Simulation summary

O* on the Mo(110)-supported Al monolayer / PET-MAD (a learned potential) / oxygen adsorption energy (θ = 1/4 ML) -5.43 eV / ΔE_ads(O, 1/4 → 1/2 ML) -5.24 eV / incremental adsorption energy of O from 1/2 to 1 ML coverage -6.11 eV / ω_⊥ of adsorbed O at θ = 1/4 ML 353 1/cm
Si²⁺–O–Si⁴⁺ migration pathway of B across bridge #27 (161° angle at O) at the model A Si(001)–SiO2 interface for charge state q = +1 / r²SCAN (VASP, relaxed, arrangements: 3) / energy of formation relative to the atom in the silicon crystal and an identically charged host 1.73 eV
oxygen on a monolayer of Ru on Ag(111) at -1% strain / r²SCAN (VASP, four layers) / oxygen adsorption energy (θ = 1/4 ML) -4.13 eV / work function at 1/4 ML relative to the clean surface -0.25 eV
substitutional Ga on Ge site 6 (3 Ti, 1 Ge and 2 Si neighbors) in the amorphous Ti0.33(Si,Ge)0.67 contact film on Si0.5Ge0.5 (sample 3) / r2SCAN meta-GGA / volume change on adding the dopant -0.616 Å3 / residual energy following removal of the dopant impurity 0.0011 eV / magnitude of the volume change remaining once the dopant is removed 0.15 Å3
a-Ti0.50Si0.50/Si interface model 14 with As_Si in plane 3 (site 4, 4 Si in the first shell) / r2SCAN meta-GGA / volume change on adding the dopant 4.54 Å3 / residual energy following removal of the dopant impurity 0.00042 eV / magnitude of the volume change remaining once the dopant is removed 0.12 Å3
a Σ19(331) grain boundary in Cu with S for its roomy atom, in a 2-fold cell / r2SCAN meta-GGA / average segregation energy per defect -0.74 eV / boundary energy γ 0.49 J m⁻² / grain boundary expansion 0.760 Å / resistance-area product 0.658 fΩ m²
C for Ge in plane 1 (site 3, with 4 Ti, 2 Ge and 1 Si as neighbours) at a contact of amorphous Ti0.50(Si,Ge)0.50 on Si0.5Ge0.5, sample 4 / r2SCAN meta-GGA / volume change on adding the dopant -11.4 Å3 / residual energy following removal of the dopant impurity 0.0014 eV / magnitude of the volume change remaining once the dopant is removed 0.74 Å3
O* on the Ru(0001)-supported Tc monolayer / the mean of r²SCAN and BEEF-vdW / oxygen adsorption energy (θ = 1/4 ML) -3.69 eV / ΔE_ads(O, 1/4 → 1/2 ML) -3.33 eV / incremental adsorption energy of O from 1/2 to 1 ML coverage -2.93 eV / work function at 1/4 ML relative to the clean surface 0.20 eV / ω_⊥ of adsorbed O at θ = 1/4 ML 517 1/cm / swap energy of the two topmost layers of the oxygen-covered surface 0.25 eV/atom
a-Ti0.50Si0.50/Si interface model 14 with B_Si in plane 2 (site 1, 4 Si in the first shell) / HSE06 + spin-orbit coupling / segregation energy E_seg from the bulk -0.85 eV / electron SBH shift 0.171 eV
W Σ3(112) with N_i at GB site 1 / r²SCAN (our DFT code, on a learned potential's structure, mesh ang: 32) / average segregation energy per defect -1.85 eV / boundary energy γ -1.54 J m⁻²
Mo Σ9(221) GB (form II) / r2SCAN meta-GGA / boundary energy γ 2.32 J m⁻² / grain boundary expansion 0.255 Å / resistance-area product 0.935 fΩ m²
O2 on the bare Ru(0001) surface strained by +2% / the mean of r²SCAN and BEEF-vdW / activation energy for O2 dissociation 0.00 eV / dissociative ΔE_ads of O2 -5.65 eV / φ of the starting surface before O2 is added 5.02 eV
a-Hf0.50Si0.50/Si interface model 2 with P_Si in plane 5 (site 1, 4 Si in the first shell) / r2SCAN meta-GGA / volume change on adding the dopant 2.00 Å3 / residual energy following removal of the dopant impurity 0.00025 eV / magnitude of the volume change remaining once the dopant is removed 0.33 Å3
Σ5(210) copper grain boundary with oxygen segregated to interstitial site 1 in a 2-fold supercell / r²SCAN (CP2K, on a learned potential's structure, mesh ang: 40, transmission mesh ang: 190) / resistance-area product 0.614 fΩ m²
substitutional Ga on Si site 5 (6 Ti and 3 Si neighbors) in the film of the amorphous Ti0.50Si0.50/Si contact (sample 2) / a tunnelling model on HSE06 + spin-orbit coupling / log10(ρc [Ω·cm²]) -8.09
germanium diffusing across Si³⁺–O–Si⁴⁺ bridge 28 (∠Si–O–Si = 158°) in model D of the Si(110)/SiO2 interface / PET-MAD (a learned potential) / ΔE of the hop -0.05 eV
Si hopping along O-Si⁴⁺-O in amorphous SiO2, model A (around 30: Si-O-Si 127° and 132°) / HSE06 (CP2K, on a learned potential's structure, auxiliary basis: admm-tz2p, cutoff ry: 800) / ΔE of the hop 1.47 eV
a (11-22) grain boundary in Ru with C in hole 1 and O in hole 3 / HSE06 (our DFT code, on a learned potential's structure, coarse mesh) / average segregation energy per defect -0.76 eV / boundary energy γ -0.19 J m⁻²
a Σ9(114) grain boundary in W with S in hole 1 / r²SCAN (CP2K, on a learned potential's structure, mesh ang: 28, transmission mesh ang: 130) / resistance-area product 2.084 fΩ m²
oxygen on Zr(0001) / the mean of r²SCAN and BEEF-vdW / oxygen adsorption energy (θ = 1/4 ML) -6.03 eV / ΔE_ads(O, 1/4 → 1/2 ML) -5.86 eV / incremental adsorption energy of O from 1/2 to 1 ML coverage -5.22 eV / work function at 1/4 ML relative to the clean surface -0.17 eV / ω_⊥ of adsorbed O at θ = 1/4 ML 422 1/cm / swap energy of the two topmost layers of the oxygen-covered surface 0.00 eV/atom
Si⁰→Si²⁺→O migration step of As in the Si(111)/SiO2 interface structure (entry 8 of model A, with Si–Si = 2.41 Å and ∠(Si–O–Si) = 130°) / HSE06 hybrid DFT / energy of formation relative to the atom in the silicon crystal 1.56 eV / ΔE of the hop 1.21 eV / migration barrier 1.54 eV
P hopping along Si²⁺-O-Si⁴⁺ at a Si(001)/SiO2 interface, model B (across 29: Si-O-Si 160°) with charge +1 / HSE06 hybrid DFT / energy of formation relative to the atom in the silicon crystal and an identically charged host 3.35 eV / ΔE of the hop 0.440 eV / migration barrier 1.40 eV
S migration along the Si⁰-Si³⁺-O pathway at the Si(111)/SiO2 interface (model E, entry 33, Si-Si bond length 2.43 Å, Si-O-Si bond angle 131°) / HSE06 (VASP, on a learned potential's structure, mesh: 2) / ΔE of the hop 3.89 eV
Σ9(221) boundary in rhodium with carbon segregated to interstitial site 1 / r2SCAN meta-GGA / average segregation energy per defect -0.0800 eV / grain boundary expansion 0.394 Å